First-principles data

- Pb5SnTe6 (P-3m1, no. 164), In_Pb (site 1 of 3), 1 of 15 replaced: BEEF-vdW (remark: doubtful: it includes the strain energy of another functional's geometry) substitutional energy 0.52 eV
- Al6Ge5 (R-3c, no. 167), As_Ge (6-fold site), 1 of 30 replaced: MACE-MPA-0 (machine-learned potential) substitutional energy -0.54 eV
- SnF3 (Fm-3m), Pb substituting for Sn (site 2 of 2), 1 in 8: HSE (remark: doubtful: it includes the strain energy of another functional's geometry) substitutional energy -0.68 eV
- Co4GaAl3 (Pmmm, no. 47), Ge_Al (site 2 of 2), 1 of 12 replaced: GGA-PBEsol substitutional energy 0.84 eV
- CdCN2 (R-3m, no. 166), Zn_Cd, 1 of 8 replaced: OFR2 (remark: doubtful: it includes the strain energy of another functional's geometry) substitutional energy -0.10 eV
- Ni6Sb (P4/mmm), Cu substituting for Ni (site 2 of 3), 1 in 24: r²SCAN substitutional energy 0.06 eV
- RhAuSn2 (P-3m1, no. 164), Ru_Rh, 1 of 9 replaced: r²SCAN substitutional energy 1.00 eV
- Zr2FePt9 (P4/mmm, no. 123), Hf_Zr, 1 of 4 replaced: r²SCAN (remark: not the ground state) substitutional energy -0.13 eV
- LaFeSi2 (Cmcm, no. 63), Al_Si (5-fold site), 1 of 16 replaced: GGA-PBEsol substitutional energy 1.33 eV
- Mg2Pt3Al (Cmmm, no. 65), Cu_Mg (site 3 of 3), 1 of 12 replaced: BEEF-vdW substitutional energy 0.93 eV
- ScCuSe2 (P2/m, no. 10), Te_Se (next to 2 Cu and 3 Sc), 1 of 16 replaced: GGA-PBEsol substitutional energy 0.89 eV
- Sr2Zn4GaSn3 (P-4m2, no. 115), In_Sn (4-fold site), 1 of 12 replaced: r²SCAN+D3(BJ)-ATM (remark: doubtful: it includes the strain energy of another functional's geometry) substitutional energy 0.05 eV
- Hg2ZnSTe2 (Cm, no. 8), Sb_Te (site 2 of 4), 1 of 12 replaced: DFT-LDA (remark: doubtful: it includes the strain energy of another functional's geometry) substitutional energy 0.77 eV
- gamma-AlTi (P4/mmm), K-on-Ti substitution, on 1 of 16 sublattice sites: SevenNet-l3i5 (machine-learned potential) substitutional energy 3.67 eV
- SrCuO2 (Cmcm), Rb substituting for Sr, 1 in 8: GGA-PBEsol substitutional energy 3.31 eV
- B2 CoAl (Pm-3m, no. 221), Cu_Co, 1 of 16 replaced: HSE substitutional energy 1.22 eV
- B1 NbC, Cu_Nb, 1 of 16 replaced: MACE-MPA-0 (machine-learned potential) substitutional energy 3.68 eV
- Sr2RhPtN (P4/mmm, no. 123), C_N, 1 of 6 replaced: r²SCAN+SOC substitutional energy 1.74 eV
- Hf3Ge2 (P4/mbm, no. 127), Rh_Ge, 1 of 12 replaced: GGA-PBEsol substitutional energy 0.94 eV
- Sr2FeAuO6 (R-3, no. 148), Ca_Sr, 1 of 6 replaced: optPBE-vdW (remark: not the ground state; doubtful: it includes the strain energy of another functional's geometry) substitutional energy 0.10 eV
- chalcopyrite CuAlSe2 (I-42d, no. 122), In_Cu, 1 of 10 replaced: DFT-LDA (remark: doubtful: it includes the strain energy of another functional's geometry) substitutional energy 1.73 eV
- α-GeTe, Mg_Ge, 1 of 16 replaced: PET-OMat-S (machine-learned potential) substitutional energy -1.26 eV
- Mg6LaIn2 (P4/mmm), Ga substituting for In, 1 in 8: PET-OMat-S (machine-learned potential) substitutional energy -0.25 eV
- Mg3CdZn2S6 (R3m, no. 160), Cl_S (site 5 of 6), 1 of 18 replaced: SevenNet-l3i5 (machine-learned potential) substitutional energy -0.15 eV
- Ca2LaAl9 (R-3m, no. 166), Mg_Ca, 1 of 8 replaced: HSE substitutional energy 1.01 eV
- Ta4WRu3 (I4/mmm, no. 139), Nb_Ta, 1 of 16 replaced: r²SCAN substitutional energy 0.23 eV
- Ti3VSi8 (C2, no. 5), Ga_Si (site 5 of 6), 1 of 24 replaced: BEEF-vdW (remark: doubtful: it includes the strain energy of another functional's geometry) substitutional energy 0.06 eV
- La5B2N4O2 (P-1), Cl substituting for O, 1 in 4: r²SCAN+D3(BJ) substitutional energy 2.98 eV
- Si6CSn4Ge (P1), As substituting for Sn (site 2 of 4), 1 in 12: OFR2 (remark: doubtful: it includes the strain energy of another functional's geometry) substitutional energy 0.37 eV
- Ca3SnF2 (Cmcm, no. 63), Na_Ca (4-fold site), 1 of 12 replaced: r²SCAN substitutional energy 1.41 eV
- Sn7Ge2Si5 (Imm2, no. 44), In_Sn (site 6 of 7), 1 of 14 replaced: HSE (remark: doubtful: it includes the strain energy of another functional's geometry) substitutional energy 0.13 eV
- Li2SnGeS4 (Cm, no. 8), Ga_Sn, 1 of 4 replaced: r²SCAN substitutional energy 0.73 eV